DFT results

compound & theory & remark & result \\
\hline
decomposition AlH$_2$F* → AlHF* + H* over Al-terminated γ-TiAl(110) & rev-vdW-DF2 & this method missed its lab check; a bond is so stretched that an adsorbate may be little more than its pieces & activation energy from the adsorbed reactant 0.16 eV \\
*PH$_2$ → *PH + *H on the Al/Co-terminated CoAl(110) facet & rev-vdW-DF2 & this method missed its lab check & activation energy from the adsorbed reactant 0.27 eV \\
the reaction CH3CH2NHCH3* → CH3CHNHCH3* + H* on Ru(10-15) & r2SCAN+rVV10//rev-vdW-DF2 & the same calculation in rev-vdW-DF2 missed its lab check & activation energy from the adsorbed reactant 0.51 eV; energy of the activated complex relative to the reactant in the gas phase -1.56 eV \\
Cl atom transfer from adsorbed AlBr$_2$Cl to the Al-terminated Al$_3$Ti(110) surface, leaving AlBr$_2$* & RPBE//rev-vdW-DF2 & - & activation energy from the adsorbed reactant 0.19 eV; energy of the activated complex relative to the reactant in the gas phase -1.06 eV \\